Calculated properties

Formula & System & Method & Remark & Result \\
\hline
clean amorphous InGaZnO4 surface & reaction SiH(NMe2)3 → SiH(NMe2)2* + NMe2* (dissociative adsorption), lateral cell size 1.16 nm² & rev-vdW-DF2//r²SCAN+rVV10 & r2SCAN+rVV10 missed its lab check on barriers; a higher saddle may lie on the way; one patch of a glass that a learned potential made & energy barrier relative to the adsorbed reactants 1.16 eV; TS energy relative to isolated reactants -1.26 eV; energy barrier in the reverse direction 0.19 eV \\
Si(100)-(2×1):Cl with one Cl on each dimer atom & etch step (*Si)2(*SiCl)SiCl + Br(g) → Si-Br-Si, with the radical bridging the two atoms whose bond has parted (Br• breaking the Si-Si dimer bond), A = 1.18 nm² per surface cell & RPBE//r²SCAN+rVV10 & r2SCAN+rVV10 missed its lab check on barriers; a barrierless path may exist; other bonds change too; semilocal DFT tends to lower or remove radicals' barriers; the path was followed in a higher electronic state; the saddle covers only part of the step & activation barrier relative to the adsorbed state 0.52 eV \\
hydroxylated monoclinic HfO2 (-111) with terminal OH, bridging OH and H2O densities of 2.3, 2.3 and 2.3 nm⁻² respectively & reaction O-H* + Hf(NMe2)4 → O-Hf(NMe2)3* + HNMe2 (first ligand exchange), lateral cell size 1.31 nm² & rev-vdW-DF2//r²SCAN+rVV10 & r2SCAN+rVV10 missed its lab check on barriers; a barrierless path may exist & energy barrier relative to the adsorbed reactants -0.01 eV; TS energy relative to isolated reactants -1.20 eV; ΔE‡_rev (adsorbed products → TS) 1.09 eV \\
α-cristobalite SiO2(101) with a single-silanol surface concentration of 4.9 × 10¹⁴ cm⁻² & reaction Mg-O-H* + Zr(NMe2)4 → Mg-O-Zr(NMe2)3* + HNMe2 (next cycle's ligand exchange; following O-H* + MgCp2 → O-Mg(C5H5)* + CpH and then O-Mg(C5H5)* + H2O → O-Mg(OH)* + CpH; the grafted Mg is bonded to two O and one OH of the surface), lateral cell size 1.63 nm² & RPBE//r²SCAN+rVV10 & r2SCAN+rVV10 missed its lab check on barriers; a barrierless path may exist; a lower path may exist; the starting surface has a lower form & energy barrier relative to the adsorbed reactants 0.53 eV; TS energy relative to isolated reactants -0.23 eV; ΔE‡_rev (adsorbed products → TS) 1.11 eV; overall energy barrier including desorption (largest rise from any state to a subsequent one) 0.53 eV \\
(100)-oriented Si0.5Ge0.5 with a 2×1 surface whose dimer atoms each carry one H & etch step (*Ge)2(*SiH)Ge• + CH3F(g) → (*Ge)2(*SiH)GeF + CH3(g) (the dangling bond taking F from CH3F), 1.22 nm² slab model & HSE06-D3(BJ)//r²SCAN+rVV10 with a ωB97M-V cluster correction & r2SCAN+rVV10 missed its lab check on barriers; one random arrangement of the alloy; semilocal DFT tends to lower or remove radicals' barriers & activation barrier relative to the adsorbed reactants 1.43 eV; TS energy relative to isolated reactants 1.22 eV; ΔE‡_rev (adsorbed products → TS) 1.29 eV; overall energy barrier (largest increase from any state to a subsequent one, including desorption) 1.43 eV \\
(0001) LaF3 & ligand transfer F* + SiCl4 → Cl* + SiFCl3, which hands Cl to a top La atom (originally bonded to 9 F), A = 1.33 nm² per surface cell & RPBE//r²SCAN+rVV10 & r2SCAN+rVV10 missed its lab check on barriers; other bonds change too & transition-state energy relative to the initial state of the path 0.68 eV \\
Ge(111) with a monolayer of H (one on each outermost Ge atom) & etch step (*Ge)SiH2Cl + HF(g) + H2O(g) → *GeH + H2O(g) + SiH2ClF(g) (HF breaking the last Si-Ge back bond, with H2O as the proton's relay), 1.25 nm² slab model & HSE06-D3(BJ)//r²SCAN+rVV10 with a ωB97M-V cluster correction & r2SCAN+rVV10 missed its lab check on barriers & activation barrier relative to the adsorbed reactants 0.98 eV; TS energy relative to isolated reactants 0.28 eV; ΔE‡_rev (adsorbed products → TS) 1.67 eV \\
hydroxylated alpha-Al2O3 (0001) surface with 15.3 bridging OH groups per square nanometre & reaction O-H* + SiH3(NSi2H6) → O-SiH3* + disilazane (first ligand exchange), lateral cell area of 1.37 nm² & RPBE//r²SCAN+rVV10 & r2SCAN+rVV10 missed its lab check on barriers & forward barrier, highest climb from a minimum to a saddle point 1.16 eV; reverse activation energy, taken as the largest rise from a minimum to a saddle point 1.46 eV \\
GaP(110), otherwise clean & reaction AsH2* + H* → AsH* + H2(g) (elimination from an adsorbed fragment; the group's H leaves with the other site's H) at two bonded surface atoms (Ga-AsH2 and P-H), lateral cell size 1.25 nm² & HSE06-D3(BJ)//r²SCAN+rVV10 & not checked against measurements; a lower path may exist & E_a 1.99 eV; ΔE‡_rev (adsorbed products → TS) 1.22 eV \\
β-Ga2O3(010), hydroxylated, terminal OH 5.8 nm⁻², bridging OH 5.8 nm⁻² & reaction O-H* + Ti(OiPr)4 → O-Ti(OiPr)3* + iPrOH (first ligand exchange), lateral cell area of 1.37 nm² & HSE06-D3(BJ)//r²SCAN+rVV10 & r2SCAN+rVV10 missed its lab check on barriers; crowded by its periodic images & activation barrier relative to the adsorbed state 0.16 eV; E_TS relative to separated reactants -1.53 eV; ΔE‡_rev (adsorbed products) 0.18 eV \\
(0001) face of beta-Si3N4 bearing 6.0 fluorine atoms and 6.0 NH groups per square nanometer & etch step (*N)SiF3 + HCl(g) → *NH + SiClF3(g) (HCl breaking the last Si-N back bond; once the site has reacted with 2 HF), 1.50 nm² slab model & HSE06-D3(BJ)//r²SCAN+rVV10 with a CCSD(T) cluster correction & r2SCAN+rVV10 missed its lab check on barriers & activation barrier relative to the adsorbed reactants 1.59 eV; TS energy relative to isolated reactants 1.31 eV; ΔE‡_rev (adsorbed products → TS) 1.83 eV \\
otherwise clean InAs(111)B-2×2 & reaction C2H5* → H* + C2H4(g) (β-hydride elimination; the group's β H atom goes to a surface As atom that is bonded to its site) at two atoms of one trimer (As-C2H5 and bare As), lateral cell area of 1.92 nm² & RPBE//r²SCAN+rVV10 & not checked against measurements; a higher saddle may lie on the way; other bonds change too; the forward barrier counts from a state in which a bond has already changed; the saddle covers only part of the step; the surface rearranged as it relaxed & E_act, measured from the start of the reaction coordinate 1.59 eV; ΔE‡_rev (adsorbed products) 0.54 eV \\
otherwise bare AlSb(110) & reaction AsH3(g) + Cl* → AsH2* + HCl(g) (exchange with a surface group; the molecule's H atom bonds to the surface group's Cl atom, and the rest of the molecule stays on the surface) at a surface Al atom, with an H-terminated Sb neighbour, 1.61 nm² supercell & rev-vdW-DF2//r²SCAN+rVV10 & not checked against measurements; a lower path may exist; no saddle was found; the barrier may be largely the molecule's release from another site & activation barrier relative to the adsorbed state 1.96 eV \\
clean GaSb(110) surface & etch step CH3Cl(g) → CH3 (on 1 Sb) + Cl (on 1 Ga) (CH3Cl breaking its C-Cl bond), 1.58 nm² slab model & RPBE//r²SCAN+rVV10 & not checked against measurements & activation barrier relative to the adsorbed reactants 0.69 eV; TS energy relative to isolated reactants 0.80 eV; back-reaction barrier 1.51 eV; effective barrier (largest energy rise from an earlier to a later state along the pathway) 0.80 eV \\
clean InP(110) & etch step *InCl2 + Cl2(g) → *InCl2-Cl + Cl (on 1 P), where Cl is shared with In (Cl2 splitting its Cl-Cl bond; once the site has reacted with 2 Cl2), A = 1.47 nm² per surface cell & HSE06-D3(BJ)//r²SCAN+rVV10 & not checked against measurements; a barrierless path may exist; a higher saddle may lie on the way; a lower path may exist; the reference surface relaxed to a lower form; the saddle covers only a later part of the step & transition-state energy relative to the initial state of the path 0.98 eV; transition state energy with respect to the separated reactants -2.56 eV \\
clean GaAs (110) & reaction H2S(g) → SH* + H* (dissociative adsorption; SH goes to the Ga atom and H to the As atom) at two top atoms that face each other across a trough (bare Ga and bare As), lateral cell area of 1.35 nm² & r²SCAN+rVV10 & this method missed its lab check on barriers & activation barrier relative to the adsorbed state 0.31 eV; E_TS relative to separated reactants -0.55 eV; reverse barrier height E_b,rev 0.13 eV \\